According to GGA-PBEsol, Ir2Co5 (R-3m) (+2.25% biaxial strain in the (0001) plane) has a density of states N(E) averaged over approximately EF ± 0.2 eV of 1.379 states/eV per atom, a spin polarization P close to the Fermi level of -30.51 %, a maximum spin magnetic moment on a single atom of 1.745 μB, a strain-induced change in total energy of 20.62 meV per atom and an average in-plane stress (σxx + σyy)/2 (tensile > 0) of 11.93 GPa.

At the optB88-vdW level, Ga2TiMg (P4/mmm, tetragonal) shows a density of states N(E) averaged over approximately EF ± 0.2 eV of 0.389 states/eV per atom and a mean carrier speed at the Fermi energy of 5.186 10⁵ m/s.

At the HSE06 hybrid DFT level, InAlPSb (P21/m) (-2% biaxial strain in the (001) plane) shows a density of states N(E) averaged over approximately EF ± 0.2 eV of 0.218 states/eV per atom and an average in-plane stress (σxx + σyy)/2 (tensile > 0) of -2.410 GPa.

According to OFR2, MgCd2Hg2Se5 (C2/m) has a density of states N(E) averaged over approximately EF ± 0.2 eV of 0.339 states/eV per atom.

According to GW (G0W0 from PBEsol), AlAuTa2 (I4/mmm, tetragonal) has a density of states N(E) averaged over approximately EF ± 0.2 eV of 0.473 states/eV per atom and a mean carrier speed at the Fermi energy of 5.139 10⁵ m/s.

At the mBEEF level, TaCu3 (Fm-3m) shows a density of states N(E) averaged over approximately EF ± 0.2 eV of 0.344 states/eV per atom and a mean carrier speed at the Fermi energy of 4.697 10⁵ m/s.

At the GGA-PBEsol level, Cu3Sn (P63/mmc) (+2.4% biaxial strain in the (11-20) plane) shows a density of states N(E) averaged over approximately EF ± 0.2 eV of 0.284 states/eV per atom, a strain-induced change in total energy of 6.264 meV per atom and an average in-plane stress (σxx + σyy)/2 (tensile > 0) of 3.340 GPa.

At the GGA-PBEsol level, AgPd3Sc2 (P4mm, tetragonal) (+2% biaxial strain in (001), no Poisson relaxation) shows a density of states N(E) averaged over approximately EF ± 0.2 eV of 0.609 states/eV per atom, a strain-induced change in total energy of 10.31 meV per atom and an average in-plane stress (σxx + σyy)/2 (tensile > 0) of 4.859 GPa.

At the r2SCAN meta-GGA level, MoNbO5 (Amm2, orthorhombic) (at 2 GPa) shows a density of states N(E) averaged over approximately EF ± 0.2 eV of 0.142 states/eV per atom, a spin polarization P close to the Fermi level of 56.91 % and a maximum spin magnetic moment on a single atom of 0.801 μB.

According to DFT-LDA, CoNbTaTi (F-43m, cubic) (constrained to the TiTaMoCo lattice) has a density of states N(E) averaged over approximately EF ± 0.2 eV of 0.822 states/eV per atom, a mean carrier speed at the Fermi energy of 2.801 10⁵ m/s and a maximum spin magnetic moment on a single atom of 0.000 μB.

At the GGA-PBEsol level, In3AgFe2 (P4/mmm, tetragonal) shows a density of states N(E) averaged over approximately EF ± 0.2 eV of 0.932 states/eV per atom, a spin polarization P close to the Fermi level of -66.91 % and a maximum spin magnetic moment on a single atom of 2.171 μB.

According to vdW-DF-C09, PbCuSr (P63/mmc, hexagonal) has a density of states N(E) averaged over approximately EF ± 0.2 eV of 0.756 states/eV per atom.

At the r2SCAN meta-GGA level, RhCaSe3 (Cmcm, orthorhombic) shows a density of states N(E) averaged over approximately EF ± 0.2 eV of 0.504 states/eV per atom.

At the PBEsol+SOC level, CrCo3 (Pmmn) (remark: doubtful) shows a density of states N(E) averaged over approximately EF ± 0.2 eV of 0.961 states/eV per atom, a maximum spin magnetic moment on a single atom of 0.745 μB and a maximum on-site orbital magnetic moment (absolute value) of 0.024 μB.

According to TPSS, ScP (P63/mmc, hexagonal) (starting from the wurtzite structure) has a density of states N(E) averaged over approximately EF ± 0.2 eV of 0.059 states/eV per atom.

At the GGA-PBEsol level, Ti2Sr2As2OF2 (I4/mmm, tetragonal) (constrained to the Sr2Ti2Sb2OF2 lattice) shows a density of states N(E) averaged over approximately EF ± 0.2 eV of 0.420 states/eV per atom.

At the vdW-DF3-opt1 level, ReV (Imma, orthorhombic) shows a density of states N(E) averaged over approximately EF ± 0.2 eV of 0.551 states/eV per atom and a mean carrier speed at the Fermi energy of 5.725 10⁵ m/s.

According to HSE06 hybrid DFT, AuIn (Pnma) (+2.4% uniaxial strain along [100]) has a density of states N(E) averaged over approximately EF ± 0.2 eV of 0.251 states/eV per atom and a σ_uniaxial (tensile > 0) of 0.613 GPa.

According to DFT-LDA, Ru5ZrSi4 (P4/mmm, tetragonal) has a density of states N(E) averaged over approximately EF ± 0.2 eV of 0.444 states/eV per atom.

At the HSE06 hybrid DFT level, Nb2Mo5 (I4/mmm) (+1.6% uniaxial strain along [110], other dimensions held) shows a density of states N(E) averaged over approximately EF ± 0.2 eV of 0.404 states/eV per atom.

At the optB88-vdW level, Ni2KSb2P2 (Immm, orthorhombic) (+4.5% shear, axes [010] and [001]) shows a density of states N(E) averaged over approximately EF ± 0.2 eV of 0.420 states/eV per atom.

According to AM05, GaZn2Ca (R-3m, rhombohedral) has a density of states N(E) averaged over approximately EF ± 0.2 eV of 0.436 states/eV per atom.

According to OFR2, InFeHf2 (P4/mmm, tetragonal) has a density of states N(E) averaged over approximately EF ± 0.2 eV of 0.499 states/eV per atom, a mean carrier speed at the Fermi energy of 3.905 10⁵ m/s, a spin polarization P close to the Fermi level of 23.34 % and a maximum spin magnetic moment on a single atom of 1.398 μB.

According to AM05, L12 TiIr3 (Pm-3m) (at 4 GPa) has a density of states N(E) averaged over approximately EF ± 0.2 eV of 0.680 states/eV per atom and a mean carrier speed at the Fermi energy of 4.861 10⁵ m/s.